First-principles data

r2SCAN+rVV10 predicts that NiCs2O2 [I4/mmm, No. 139] has a closest approach in energy of the next band to the lowest conduction band in the vicinity of the CBM of 0.00 eV and a smallest energy separation to the next band among states near the valence band maximum of 0.01 eV.